Simulation summary

tetragonal CuZn2GaTe4 in #121 was studied in AFQMC on the volume (with the RPA's size correction), where its B0 (AFQMC) equals 53.8 GPa, its V_AFQMC equals 27.70 Å³/atom and its AFQMC volume correction equals -0.8 %.